[DFT (PBEsol)] palladosilicide (palladium silicide), (30-32) surface: surface energy γ = 1.71 J/m2